First-principles data

We ran PBEsol on r2SCAN+rVV10 geometries on a shorted capacitor of wurtzite Al0.67Sc0.33N (0001) on Pt(111) and under Pd(111) (8 cation planes thick, ordered alloy with zigzag chains of the rarer cation, fcc Pt and fcc Pd strained to fit the film, abrupt single-domain model, polarized away from the top interface) (remark: the same calculation in HSE06 missed its lab check) and found that its n-type SBH (polarization away from the interface) is 1.72 eV, its n-type Schottky barrier with polarisation pointing towards the interface is 1.82 eV, its Schottky barrier for holes ΦBp (P away from the contact) is 1.09 eV and its hole Schottky barrier height with polarization pointing toward the interface is 0.99 eV.
We ran HSE06 band edges on the r2SCAN+rVV10 line-up on a shorted capacitor of polar (Pca21) ZrO2 (001) between Zr-ended ZrB2(0001) electrodes (8 cation planes thick, AlB2-type ZrB2 strained to fit the film, abrupt single-domain model, polarization counted from cubic fluorite) (remark: this method missed its lab check; the film became distorted at an interface) and found that its n-type SBH (polarization away from the interface) is 1.27 eV, its n-type Schottky barrier with polarisation pointing towards the interface is 0.87 eV, its Schottky barrier for holes ΦBp (P away from the contact) is 4.24 eV and its hole Schottky barrier height with polarization pointing toward the interface is 4.65 eV.
When the TiN/o-Hf₀.₅Zr₀.₅O₂/TiN stack in short circuit ((001)-oriented Pca2_1 film, N-terminated (111) electrodes) (8 cation planes thick, ordered alloy, rock-salt TiN strained to fit the film, abrupt single-domain model, polarization counted from cubic fluorite, with 1/2 O added and 1/2 H added for each outermost cation at its top interface, polarized toward the top interface) is calculated with LDA on r2SCAN+rVV10 geometries (remark: the same calculation in HSE06 missed its lab check; an electrode reconstructed), the n-type SBH (polarization away from the interface) is 1.83 eV, the n-type Schottky barrier with polarisation pointing towards the interface is 2.07 eV, the Schottky barrier for holes ΦBp (P away from the contact) is 2.16 eV and the hole Schottky barrier height with polarization pointing toward the interface is 1.92 eV.
We ran r2SCAN+rVV10 on a ferroelectric Pca2_1 Hf₀.₅Zr₀.₅O₂(111) film sandwiched between Ru(0001) electrodes under short-circuit conditions (6 cation planes thick, ordered alloy, hcp Ru strained to fit the film, abrupt single-domain model, polarization counted from cubic fluorite, with Mg in place of all the outermost cations and 1 O removed for each outermost cation at its top interface, polarized toward the top interface) (remark: the same calculation in HSE06 missed its lab check) and found that its n-type SBH (polarization away from the interface) is 1.71 eV, its n-type Schottky barrier with polarisation pointing towards the interface is 2.25 eV, its Schottky barrier for holes ΦBp (P away from the contact) is 2.80 eV and its hole Schottky barrier height with polarization pointing toward the interface is 2.25 eV.
When FE Hf₀.₅Zr₀.₅O₂(111) (Pca2_1) between (111)-oriented rhodium plates with no voltage across them (6 cation planes thick, ordered alloy, fcc Rh strained to fit the film, abrupt single-domain model, polarization counted from cubic fluorite, with 1/2 O removed and 1/2 F added for each outermost cation at its top interface, polarized away from the top interface) is calculated with LDA on r2SCAN+rVV10 geometries (remark: the same calculation in HSE06 missed its lab check), the n-type SBH (polarization away from the interface) is 1.45 eV, the n-type Schottky barrier with polarisation pointing towards the interface is 1.83 eV, the Schottky barrier for holes ΦBp (P away from the contact) is 2.49 eV and the hole Schottky barrier height with polarization pointing toward the interface is 2.11 eV.
We ran LDA on r2SCAN+rVV10 geometries on a shorted MIM capacitor with a wurtzite Al₀.₆₇Sc₀.₃₃N(0001) dielectric and Mo(110) electrodes (8 cation planes thick, ordered alloy with zigzag chains of the rarer cation, bcc Mo strained to fit the film, single domain, with Ga in place of all the outermost cations at its top interface, polarized toward the top interface) (remark: the same calculation in HSE06 missed its lab check) and found that its n-type SBH (polarization away from the interface) is 0.68 eV, its n-type Schottky barrier with polarisation pointing towards the interface is 1.66 eV, its Schottky barrier for holes ΦBp (P away from the contact) is 2.12 eV and its hole Schottky barrier height with polarization pointing toward the interface is 1.14 eV.
When a w-GaN(0001) capacitor with MoO₂-terminated SrMoO₃(001) electrodes under short-circuit boundary conditions (film thickness 8 cation planes, cubic perovskite SrMoO₃ electrodes strained to the film, sharp interfaces, single domain) is calculated with r2SCAN+rVV10 (remark: the same calculation in HSE06 missed its lab check; a band edge is near the Fermi level in r2SCAN+rVV10, so carriers may spill into the film; in GaN, electron barriers came out too high and hole barriers too low), the n-type SBH (polarization away from the interface) is 1.48 eV, the n-type Schottky barrier with polarisation pointing towards the interface is 0.28 eV, the Schottky barrier for holes ΦBp (P away from the contact) is 0.85 eV and the hole Schottky barrier height with polarization pointing toward the interface is 2.06 eV.
When a shorted capacitor of polar (Pca21) HfO2 (001) between C-ended TiC(111) electrodes (8 cation planes thick, rock-salt TiC strained to fit the film, single domain, polarization counted from cubic fluorite) is calculated with PBEsol on r2SCAN+rVV10 geometries (remark: the same calculation in HSE06 missed its lab check; an electrode reconstructed; an interface reacted), the n-type SBH (polarization away from the interface) is 1.56 eV, the n-type Schottky barrier with polarisation pointing towards the interface is 2.69 eV, the Schottky barrier for holes ΦBp (P away from the contact) is 2.93 eV and the hole Schottky barrier height with polarization pointing toward the interface is 1.80 eV.